Calculations on the etch reaction CuCl2(s) + 2 H2O(g) → Cu(OH)2(g) + 2 HCl(g) of CuCl2 (bulk) [C2/m] with r2SCAN+rVV10 (remark: a structure isn't fully relaxed) yield a ΔE_rxn per atom removed (overall reaction) of 3.57 eV.
Calculations on the reaction Al* + 3 F* + 3 H2O(g) → Al(OH)3(g) + 3 HF(g) at the added Al atom (originally bonded to 5 F) on AlF3/α-AlF3(01-12) with one AlF3 unit added (1.92 nm^2 surface supercell) with ωB97M-V//r2SCAN+rVV10 (remark: r2SCAN+rVV10 missed its lab check on which materials etch) yield a ΔE_rxn per atom removed (overall reaction) of 4.72 eV.
With rev-vdW-DF2//r2SCAN+rVV10, we obtain for the reaction Hf* + 4 F* + 4 Hacac(g) → Hf vacancy + Hf(acac)4(g) + 4 HF(g) at a top Hf atom (originally bonded to 6 F; already out on the surface, 6.3 Å from its lattice site) on fluorinated monoclinic HfO2(-111), with 18.3 F per nm² (in a rebuilt form of the surface, 1.31 nm² cell) (remark: r2SCAN+rVV10 missed its lab check on which materials etch; the surface has many rebuilt forms, and lower ones may exist; the surface is metastable, as it has a lower form) a ΔE_rxn per atom removed (overall reaction) of 2.37 eV.
Calculations on the reaction Ga* + 3 F* + HBr(g) → Ga vacancy + GaF2Br(g) + HF(g) at a top Ga atom (originally bonded to 5 F) on fivefold site of GaF3(01-12) (2.01 nm^2 surface supercell) with r2SCAN+rVV10 (remark: this method missed its lab check on which materials etch) yield a ΔE_rxn per atom removed (overall reaction) of 4.19 eV.
With HSE06-D3(BJ)//r2SCAN+rVV10, we obtain for the reaction Pb* + 2 F* + 2 pyridine(g) → Pb vacancy + PbF2(py)2(g) (py = pyridine) at a top Pb atom (originally bonded to 7 F) on β-PbF2 (111) surface (1.35 nm^2 surface supercell) (remark: not checked against measurements; the vacancy's form may be peculiar to r2SCAN+rVV10) a ΔE_rxn per atom removed (overall reaction) of 1.72 eV.
With rev-vdW-DF2//r2SCAN+rVV10, we obtain for the etch reaction ZrF4(s) + 3 Htfac(g) → ZrF(tfac)3(g) + 3 HF(g) (tfac = trifluoroacetylacetonate) of ZrF4 (bulk) [C2/c] (remark: only r2SCAN+rVV10 has a lab check's verdict) a ΔE_rxn per atom removed (overall reaction) of 1.87 eV.
With r2SCAN+rVV10, we obtain for the reaction Sn* + 4 F* + 2 HNMe2(g) → Sn vacancy + SnF2(NMe2)2(g) + 2 HF(g) at a top Sn atom (originally bonded to 5 O and 1 F) on fluorinated rutile SnO2(110) (9.3 F/nm²) (1.29 nm^2 surface supercell) (remark: this method missed its lab check on which materials etch; sensitive to the slab's thickness) a ΔE_rxn per atom removed (overall reaction) of 6.80 eV.
Calculations on the reaction Ni* + PF3(g) → Ni(PF3)(g) at the added Ni atom (originally bonded to 3 Ni) on Ni(111) (one adatom) (1.30 nm^2 surface supercell) with rev-vdW-DF2//r2SCAN+rVV10 (remark: not checked against measurements) yield a ΔE_rxn per atom removed (overall reaction) of 1.64 eV.
Calculations on the reaction Zr* + 4 F* + 2 CH3OH(g) → ZrF2(OCH3)2(g) + 2 HF(g) at the added Zr atom (originally bonded to 6 F) on β-ZrF4(100) with one added ZrF4 unit (1.54 nm^2 surface supercell) with ωB97M-V//r2SCAN+rVV10 (remark: r2SCAN+rVV10 missed its lab check on which materials etch) yield a ΔE_rxn per atom removed (overall reaction) of 2.83 eV.
Calculations on the etch reaction MgCl2(s) + dmpe(g) → MgCl2(dmpe)(g) (dmpe = 1,2-bis(dimethylphosphino)ethane) of MgCl2 (bulk) [R-3m] with rev-vdW-DF2//r2SCAN+rVV10 (remark: only r2SCAN+rVV10 has a lab check's verdict) yield a ΔE_rxn per atom removed (overall reaction) of 0.75 eV.
Calculations on the etch reaction LaCl3(s) + 2 CH3OH(g) → LaCl(OCH3)2(g) + 2 HCl(g) of bulk LaCl3 [P63/m] with RPBE//r2SCAN+rVV10 (remark: only r2SCAN+rVV10 has a lab check's verdict) yield a ΔE_rxn per atom removed (overall reaction) of 2.47 eV.
With RPBE//r2SCAN+rVV10, we obtain for the etch reaction CdF2(s) + 2 CO(g) → CdF2(CO)2(g) of CdF2 (bulk) [Fm-3m] (remark: only r2SCAN+rVV10 has a lab check's verdict) a ΔE_rxn per atom removed (overall reaction) of 1.39 eV.
Calculations on the reaction Li* + F* + 2 CH3CN(g) → Li vacancy + LiF(CH3CN)2(g) at a top Li atom (originally bonded to 5 F) on (100) LiF surface (1.18 nm^2 surface supercell) with ωB97M-V//r2SCAN+rVV10 (remark: not checked against measurements) yield a ΔE_rxn per atom removed (overall reaction) of 2.61 eV.
With rev-vdW-DF2//r2SCAN+rVV10, we obtain for the reaction Sn* + 4 F* + 2 Htfac(g) → Sn vacancy + SnF2(tfac)2(g) + 2 HF(g) (tfac = trifluoroacetylacetonate) at a top Sn atom (originally bonded to 6 F) on (001) SnF4 surface (1.65 nm^2 surface supercell) (remark: r2SCAN+rVV10 missed its lab check on which materials etch) a ΔE_rxn per atom removed (overall reaction) of 2.66 eV.
Calculations on the reaction Co* + 2 HCl(g) + 2 NH3(g) → Co vacancy holding 2 H + CoCl2(NH3)2(g) at a top Co atom (originally bonded to 5 O) on unpassivated CoO(100) surface (1.42 nm^2 surface supercell) with r2SCAN+rVV10 (remark: not checked against measurements; a structure isn't fully relaxed; another spin state is close in energy) yield a ΔE_rxn per atom removed (overall reaction) of -2.26 eV.
With rev-vdW-DF2//r2SCAN+rVV10, we obtain for the reaction Y* + 3 F* + 3 Hhfac(g) → Y(hfac)3(g) + 3 HF(g) at the added Y atom (originally bonded to 6 F) on YF3(010) with a single extra YF3 formula unit (1.66 nm^2 surface supercell) (remark: r2SCAN+rVV10 missed its lab check on which materials etch) a ΔE_rxn per atom removed (overall reaction) of 1.44 eV.
With ωB97M-V//r2SCAN+rVV10, we obtain for the reaction Al* + 3 F* + 2 CH3COOH(g) → Al vacancy + AlF(CH3COO)2(g) + 2 HF(g) at a top Al atom (originally bonded to 3 O and 3 F) on fluorinated α-Al2O3(0001) with 15.3 F/nm² (1.37 nm^2 surface supercell) (remark: r2SCAN+rVV10 missed its lab check on which materials etch) a ΔE_rxn per atom removed (overall reaction) of 4.24 eV.
Calculations on the reaction Y* + 3 HCl(g) + N2H4(g) → Y vacancy holding 3 H + YCl3(N2H4)(g) at a top Y atom (originally bonded to 5 O) on (111)-oriented bixbyite Y2O3 with a clean surface (1.94 nm^2 surface supercell) with rev-vdW-DF2//r2SCAN+rVV10 (remark: not checked against measurements) yield a ΔE_rxn per atom removed (overall reaction) of -1.56 eV.